compound, symmetry, case, theory, remark, result
Cl in place of one N atom 4.8 Å below the N-terminated ε-TaN(10-11) surface, -, -, r2SCAN+rVV10 on rescaled rev-vdW-DF2 geometries, the same calculation in rev-vdW-DF2 missed its lab check on pure metals, "substitution energy (Cl taken from gaseous HCl minus ½ H2, N returned to gaseous NH3 minus 3/2 H2) 5.89 eV"
isolated HfO2(100) slab of 5 cation layers cleaved from the bulk polar orthorhombic Pmn21 phase, -, "indexed on a 3.4 × 5.1 × 3.8 Å cell, bare", r2SCAN+rVV10, not checked against measurements, surface energy (mean of both faces) 2.27 J/m2; ΔE vs. bulk monoclinic (P21/c) 1209.9 meV per cation; parent-crystal ΔE vs. bulk monoclinic (P21/c) 109.9 meV per cation; vacuum-level difference ΔE_vac between the two sides (absolute value) 0.00 eV
the reaction HCHO* → CH2* + O* on Ni-terminated δ-Ni2Si(100) (axes b < a < c), -, -, harmonic transition-state theory on optB88-vdW//rev-vdW-DF2, the same calculation in rev-vdW-DF2 missed its lab check on barriers, "lg(k_fwd/s⁻¹) at 200 °C 6.5; lg(k_fwd/s⁻¹) at 300 °C 7.6; lg(k_fwd/s⁻¹) at 400 °C 8.5; log10 of the reverse rate coefficient in s⁻¹ per surface site at 300 °C, for unit coverages of the reacting species 3.0; log10 of the reactive uptake coefficient per gas-surface collision at T = 300 °C -0.4"
reaction Mo(NH2)* → Mo* + NH2* on Mo/N-terminated β-Mo2N(001), -, -, harmonic transition-state theory on optB88-vdW//rev-vdW-DF2, the same calculation in rev-vdW-DF2 missed its lab check on barriers, "lg(k_fwd/s⁻¹) at 200 °C 5.0; lg(k_fwd/s⁻¹) at 300 °C 6.4; lg(k_fwd/s⁻¹) at 400 °C 7.3; log10 of the reverse rate coefficient in s⁻¹ per surface site at 300 °C, for unit coverages of the reacting species 9.6"
gaseous Zn(allyl)Cl, -, -, PBE0-D3(BJ), -, molecular dipole moment 2.25 D; E_HOMO -6.99 eV; computed HOMO-LUMO separation 6.10 eV; zero-point vibrational energy (ZPVE) 186.5 kJ mol⁻¹; standard-state entropy at 298 K 356 J/(mol K); ω of the strongest IR band (harmonic) 926 cm⁻¹
neutral Mn atom interacting with a neutral Ga atom in vacuum, -, lowest electronic state found, scalar-relativistic r2SCAN, -, E(next) − E(lowest) for the electron configurations found at R = 1.3 Å 0.69 eV; E(next) − E(lowest) for the electron configurations found at R = 1.8 Å 0.95 eV; E(next) − E(lowest) for the electron configurations found at R = 2 Å 0.46 eV; E(next) − E(lowest) for the electron configurations found at R = 2.2 Å 0.08 eV
Cu, Fm-3m, Y on Cu's site at the intrinsic stacking fault on (111), r²SCAN, this method missed its lab check, "change in fault energy per 1% of sites, estimated for a dilute random solid solution -5.9 mJ/m²"
rock salt AlN with Mg on 25% of the cation sites and Mo on 8.33% of the cation sites, -, "stress-free, one quasi-random Al32Mg12Mo4N48 cell", r2SCAN+rVV10, -, average AIM (Bader) charge of Al 2.53 e; average AIM (Bader) charge of Mg 1.71 e; average AIM (Bader) charge of Mo 2.36 e; average AIM (Bader) charge of N -2.31 e